[HSE06 hybrid DFT] tin(II) monofluorophosphate [P21/c], In-for-Sn substitution (In_Sn): transition level above valence band (+1/0) = 1.60 eV, transition level below conduction band (+1/0) = 2.85 eV, transition level above valence band (0/-1) = 1.92 eV, transition level below conduction band (0/-1) = 2.53 eV